Simulation summary

Within r2SCAN+U+rVV10 shifted to the HSE06 gap, calcium manganese iodide (Ca2MnI6) (No. 148) is found to have a refractive index at long wavelengths of 2.01, an electronic permittivity of 4.03, a refractive index at 589 nm of 2.07, a birefringence at long wavelengths of 0.029, a birefringence at 589 nm of 0.034 and a Abbe number of 22.

Within r2SCAN shifted to the HSE06 gap, Ag2 Ca1 F8 Ge1 (No. 10) is found to have a refractive index at long wavelengths of 1.52, an electronic permittivity of 2.31, a refractive index at 589 nm of 1.53, a birefringence at long wavelengths of 0.027, a birefringence at 589 nm of 0.028 and a Abbe number of 56.

potassium thallium arsenide (K2TlAs) (No. 11) was studied in r2SCAN+rVV10 shifted to the HSE06 gap, where its refractive index at long wavelengths equals 3.02, its electronic permittivity equals 9.12, its refractive index at 589 nm equals 2.66, its birefringence at long wavelengths equals 0.854, its birefringence at 589 nm equals 0.499 and its onset of direct absorption at 1 per μm equals 0.95 eV.

Within r2SCAN+U shifted to the HSE06 gap, Cr1 F3 O1 (No. 76) is found to have a refractive index at long wavelengths of 1.83, an electronic permittivity of 3.33, a refractive index at 589 nm of 1.87, a birefringence at long wavelengths of 0.020, a birefringence at 589 nm of 0.020 and a Abbe number of 26.